DFT results

Q: What does RPBE//rev-vdW-DF2 give for the reaction 3/2 [RhCl(PF3)2]2(g) + 11/4 Si2H6(g) → Rh3Si4(s) + 6 PF3(g) + 3/2 SiCl2(g) + 33/4 H2(g) (remark: this method missed its lab check, putting depositions too far uphill)?
A: The electronic reaction energy ΔE_r is -2.55 eV, the free energy of reaction, ΔG_r, at 200 °C and a partial pressure of 1 bar for each gas is -10.53 eV, the free energy of reaction, ΔG_r, at 300 °C and a partial pressure of 1 bar for each gas is -12.02 eV and the free energy of reaction, ΔG_r, at 400 °C and a partial pressure of 1 bar for each gas is -13.50 eV.

Task: estimate the RPBE//rev-vdW-DF2 result for the reaction MoF6(g) + 3 CH3CH2OH(g) → Mo(s) + 3 CH3CHO(g) + 6 HF(g) (remark: this method missed its lab check, putting depositions too far uphill).
Answer: electronic reaction energy ΔE_r 3.46 eV, free energy of reaction, ΔG_r, at 200 °C and a partial pressure of 1 bar for each gas -0.47 eV, free energy of reaction, ΔG_r, at 300 °C and a partial pressure of 1 bar for each gas -1.20 eV and free energy of reaction, ΔG_r, at 400 °C and a partial pressure of 1 bar for each gas -1.93 eV

Q: What does rev-vdW-DF2 give for the reaction 1/2 [RhCl(CO)2]2(g) + 1/3 NH3(g) → Rh(s) + 2 CO(g) + 1/6 N2(g) + HCl(g) (remark: this method missed its lab check, putting depositions too far uphill)?
A: The electronic reaction energy ΔE_r is 1.88 eV, the free energy of reaction, ΔG_r, at 200 °C and a partial pressure of 1 bar for each gas is 0.12 eV, the free energy of reaction, ΔG_r, at 300 °C and a partial pressure of 1 bar for each gas is -0.19 eV and the free energy of reaction, ΔG_r, at 400 °C and a partial pressure of 1 bar for each gas is -0.51 eV.

Task: estimate the RPBE//rev-vdW-DF2 result for the reaction Ir(acac)3(g) + 9/2 H2(g) → Ir(s) + 3 CH3CHCH2(g) + 3 CH2CO(g) + 3 H2O(g) (acac: acetylacetonate) (remark: this method missed its lab check, putting depositions too far uphill).
Answer: electronic reaction energy ΔE_r 0.75 eV, free energy of reaction, ΔG_r, at 200 °C and a partial pressure of 1 bar for each gas -2.83 eV, free energy of reaction, ΔG_r, at 300 °C and a partial pressure of 1 bar for each gas -3.62 eV and free energy of reaction, ΔG_r, at 400 °C and a partial pressure of 1 bar for each gas -4.39 eV

Task: estimate the RPBE//rev-vdW-DF2 result for the reaction RuOF4(g) + 3 CO(g) → Ru(s) + 2 CF2O(g) + CO2(g) (remark: this method missed its lab check, putting depositions too far uphill).
Answer: electronic reaction energy ΔE_r -4.74 eV, free energy of reaction, ΔG_r, at 200 °C and a partial pressure of 1 bar for each gas -3.66 eV, free energy of reaction, ΔG_r, at 300 °C and a partial pressure of 1 bar for each gas -3.47 eV and free energy of reaction, ΔG_r, at 400 °C and a partial pressure of 1 bar for each gas -3.28 eV

Q: What does optB88-vdW//rev-vdW-DF2 give for the reaction 31 Ni(tmeda)Cl2(g) + 6 Si2Cl6(g) + 49 H2(g) → Ni31Si12(s) + 31 tmeda(g) + 98 HCl(g) (tmeda: tetramethylethylenediamine) (remark: this method missed its lab check, putting depositions too far uphill)?
A: The electronic reaction energy ΔE_r is 34.99 eV, the free energy of reaction, ΔG_r, at 200 °C and a partial pressure of 1 bar for each gas is -4.87 eV, the free energy of reaction, ΔG_r, at 300 °C and a partial pressure of 1 bar for each gas is -12.49 eV and the free energy of reaction, ΔG_r, at 400 °C and a partial pressure of 1 bar for each gas is -20.04 eV.

Task: estimate the r2SCAN+rVV10//rev-vdW-DF2 result for the reaction Ni(CO)4(g) + SiH3CH3(g) → NiSi(s) + 4 CO(g) + H2(g) + CH4(g) (remark: this method missed its lab check, putting depositions too far uphill).
Answer: electronic reaction energy ΔE_r 1.56 eV, free energy of reaction, ΔG_r, at 200 °C and a partial pressure of 1 bar for each gas -1.02 eV, free energy of reaction, ΔG_r, at 300 °C and a partial pressure of 1 bar for each gas -1.51 eV and free energy of reaction, ΔG_r, at 400 °C and a partial pressure of 1 bar for each gas -2.01 eV

Q: What does rev-vdW-DF2 give for the reaction 51/13 Al3Ta(s) + Ta(N(CH3)2)5(g) → 22/13 Al4C3(s) + 5 AlN(s) + 64/13 TaC(s) + 15 H2(g) (remark: this method missed its lab check, putting depositions too far uphill)?
A: The electronic reaction energy ΔE_r is -13.67 eV, the free energy of reaction, ΔG_r, at 200 °C and a partial pressure of 1 bar for each gas is -24.37 eV, the free energy of reaction, ΔG_r, at 300 °C and a partial pressure of 1 bar for each gas is -25.89 eV and the free energy of reaction, ΔG_r, at 400 °C and a partial pressure of 1 bar for each gas is -27.45 eV.

Task: estimate the rev-vdW-DF2 result for the reaction Ni(acac)2(g) + 3 H2(g) + 2 SiH4(g) → NiSi2(s) + 5 C2H4(g) + 4 H2O(g) (acac: acetylacetonate) (remark: this method missed its lab check, putting depositions too far uphill).
Answer: electronic reaction energy ΔE_r -0.81 eV, free energy of reaction, ΔG_r, at 200 °C and a partial pressure of 1 bar for each gas -2.76 eV, free energy of reaction, ΔG_r, at 300 °C and a partial pressure of 1 bar for each gas -3.32 eV and free energy of reaction, ΔG_r, at 400 °C and a partial pressure of 1 bar for each gas -3.85 eV

Task: estimate the optB88-vdW//rev-vdW-DF2 result for the reaction 1/2 Mo3Si(s) + MoOCl4(g) → 2 MoCl2(s) + 1/2 SiO2(s) + 1/2 Mo(s) (remark: this method missed its lab check, putting depositions too far uphill).
Answer: electronic reaction energy ΔE_r -3.91 eV, free energy of reaction, ΔG_r, at 200 °C and a partial pressure of 1 bar for each gas -2.71 eV, free energy of reaction, ΔG_r, at 300 °C and a partial pressure of 1 bar for each gas -2.48 eV and free energy of reaction, ΔG_r, at 400 °C and a partial pressure of 1 bar for each gas -2.25 eV

Task: estimate the rev-vdW-DF2 result for the reaction 3 Mo(PF3)6(g) + SiH3CH3(g) → Mo3Si(s) + 18 PF3(g) + H2(g) + CH4(g) (remark: this method missed its lab check, putting depositions too far uphill).
Answer: electronic reaction energy ΔE_r 7.48 eV, free energy of reaction, ΔG_r, at 200 °C and a partial pressure of 1 bar for each gas -6.12 eV, free energy of reaction, ΔG_r, at 300 °C and a partial pressure of 1 bar for each gas -8.68 eV and free energy of reaction, ΔG_r, at 400 °C and a partial pressure of 1 bar for each gas -11.20 eV

Q: What does rev-vdW-DF2 give for the gas-to-solid reaction forming one TaSi2(s) from TaF5(g) and 39/4 SiH2Cl2(g), with 5/4 SiF4(g), 13/2 SiHCl3(g) and 13/2 H2(g) as by-products (remark: this method missed its lab check, putting depositions too far uphill)?
A: The electronic reaction energy ΔE_r is -3.13 eV, the free energy of reaction, ΔG_r, at 200 °C and a partial pressure of 1 bar for each gas is -4.44 eV, the free energy of reaction, ΔG_r, at 300 °C and a partial pressure of 1 bar for each gas is -4.66 eV and the free energy of reaction, ΔG_r, at 400 °C and a partial pressure of 1 bar for each gas is -4.91 eV.